Simulation summary

We ran PET-MAD-S 1.6 (machine-learned potential) on Sn5Ge2Si3 in Imm2 and found that its Debye temperature ΘD from the average sound velocity is 262.0 K.

When Cd3Mg2Se3Te2 in R3m is calculated with GGA-PBEsol, the Debye temperature ΘD from the average sound velocity is 183.9 K.

When COTi2 in R3m is calculated with GGA-PBEsol, the Debye temperature ΘD from the average sound velocity is 830.4 K.

When ScY2Zn in P4/mmm is calculated with GGA-PBEsol, the Debye temperature ΘD from the average sound velocity is 280.2 K.

We ran GGA-PBEsol on STi2Y in R3m and found that its Debye temperature ΘD from the average sound velocity is 318.6 K.

We ran HSE on Ru2YZn3 in Cmmm and found that its Debye temperature ΘD from the average sound velocity is 341.3 K.

We ran GGA-PBEsol on AgCu2W in P4/mmm and found that its Debye temperature ΘD from the average sound velocity is 312.0 K.

When CuPt2Zn in P4/mmm is calculated with HISS, the Debye temperature ΘD from the average sound velocity is 293.7 K.